compound	space group	case	functional	remark	result	experiment
BaGa3	P63/mmc	(10-11) surface, 10.9 Å film	r²SCAN+D3(BJ)	-	work function Φ 3.52 eV	-
trigonal AuCu2InSn4	#164	substitutional Pt on the Cu site, 1 in every 8 substituted	HSE06	-	substitution energy E_sub -1.47 eV	-
orthorhombic Hf3Co2Ni2Si5	#25	neutral Si-on-Co antisite defect (next to 2 Hf and 6 Si), 24-atom supercell	r2SCAN	-	average outward displacement of the defect's nearest neighbors 0.183 angstrom; largest displacement of a host atom 0.457 angstrom	-
trigonal Sc2S3	#164	ultrathin sheet, 1 layer thick	HSE06+D3	-	calculated direct band gap 3.534 eV; hole effective mass (harmonic mean over directions) 0.354 m0	bulk Sc2S3 (Fddd): band gap 2.8 eV
monoclinic Ca2LaAlN	#10	-	r2SCAN	-	average DOS within approximately ±0.4 eV of the Fermi level 0.741 states/eV per atom	-
monoclinic Al2GaS3	#12	-	PET-OMAD-S+D3(BJ) (machine-learned potential)	-	volume per atom 20.3 Å^3/atom	-
trigonal PbZnTe2	#156	-	TASK	-	average electron effective mass 0.15 m0	-
monoclinic Y2Pt3PdCd2	#8	-	PBEsol	-	average DOS within approximately ±0.4 eV of the Fermi level 0.405 states/eV per atom	-
orthorhombic YFBr2	#71	ultrathin sheet, thickness of 2 layers	HSE06+D3	-	cleaving energy 0.13 J m⁻²	-
CuCNS	P63mc	Zn substituting for Cu, 1 in 8	LDA	doubtful: it includes the strain energy of another functional's geometry	substitution energy E_sub 1.42 eV	-
Mn2PdN	C2/m	-	PBEsol	-	unit-cell parameter a 4.847 angstrom; lattice parameter b 2.804 angstrom; c lattice constant 6.676 angstrom	-
monoclinic MgCd2Zn5O8	#6	neutral missing Cd atom (site 1 of 2), 32-site supercell, all Δμ = 0 relative to the elemental phases	PET-OMat-S+D3(BJ) (machine-learned potential)	-	energy of formation 4.53 eV	-
monoclinic BiSe2	#12	ultrathin sheet, thickness of 3 layers	TASK	-	CBM depth below vacuum 3.30 eV	-
cubic AcOH	#216	-	TM	-	heat of formation -2.24 eV atom⁻¹	-
W3Mo2S10	-	neutral missing S atom (site 4 of 5) in a sheet, 30-atom supercell	BLYP	-	ionization potential 5.30 eV	-
GaO	P41212	(001) surface, 6.7 Å film	vdW-DF	-	work function Φ 5.56 eV	-
Pd2AuZn	P4/mmm	Hg substituting for Au, 1 in 8	PBEsol	-	average DOS within approximately ±0.4 eV of the Fermi level 0.272 states/eV per atom	-
(010) monoclinic NbRh surface	#11	13.6 Å thin film	MACE-MPA-0 (machine-learned potential)	-	surface energy σ 2.05 J m⁻²	-
Pd8AgZn2	C2/m	neutral Ag-on-Pd antisite (site 1 of 4), 33-atom cell	WC	-	average DOS within approximately ±0.4 eV of the Fermi level 0.737 states/eV per atom	-
cubic Mg3ZnN	#221	-	PET-MAD-S 1.6 (machine-learned potential)	-	incompressibility 76 GPa	-
CoNi5	P4/mmm	-	PBEsol	-	volume per atom 10.4 Å^3/atom	-
(100) orthorhombic Sr2MgBi2 surface	#36	4.9 Å thin film	r²SCAN+SOC	doubtful: it includes the strain energy of another functional's geometry	surface energy σ 0.64 J m⁻²	-
monoclinic Cd5ZnS3Te3	#8	substitutional Ga on the Cd site (site 2 of 5), 1 in every 15 substituted	r2SCAN	-	unit-cell parameter a 16.11 angstrom; lattice parameter b 4.361 angstrom; c lattice constant 10.17 angstrom; average nearest-neighbor distance at the 4-coordinate dopant site 2.539 angstrom; lattice volume change on a per-atom basis -0.265 %	-
rhombohedral InGaAl3P5	#160	-	r2SCAN	-	unit-cell parameter a 3.924 angstrom; c lattice constant 48.21 angstrom; mass density 3.258 g cm⁻³; ⟨dNN⟩ 2.379 angstrom; shortest interatomic distance 2.349 angstrom	-
ZrMo3S6Te2	P3m1	neutral Mo vacancy (site 3 of 3), 36-atom cell	vdW-DF-cx	-	average DOS within approximately ±0.4 eV of the Fermi level 0.384 states/eV per atom	-
monoclinic InAl3P4	#8	-	PET-OMat-S (machine-learned potential)	-	heat of formation -0.51 eV atom⁻¹	-
monoclinic AgGe2P3	#9	-	SevenNet-0 (machine-learned potential)	-	volume per atom 21.9 Å^3/atom	-
IrGe4	Ccce	(001) surface, 11.4 Å film	HSEsol	-	work function Φ 4.49 eV	-
Hf2Fe2Zn	P4/mbm	Cu substituting for Fe, 1 in 12	MACE-MPA-0 (machine-learned potential)	-	substitution energy E_sub 0.08 eV	-
tetragonal GeO2	#82	substitutional Sb on the Ge site, 1 in every 12 substituted	r2SCAN	-	total spin moment ms of the cell 1 μB; largest on-site spin moment 0.227 μB	-
hexagonal Y6PtIn2	#189	substitutional Al on the In site, 1 in every 6 substituted	r2SCAN	-	substitution energy E_sub 0.55 eV	-
FePdNi6	P-6m2	Pt substituting for Ni (site 1 of 2), 1 in 18	r²SCAN+rVV10	-	average DOS within approximately ±0.4 eV of the Fermi level 1.010 states/eV per atom; near-EF spin polarization -70.18 %; total spin moment ms of the cell 23.29 μB; largest on-site spin moment 3.269 μB	-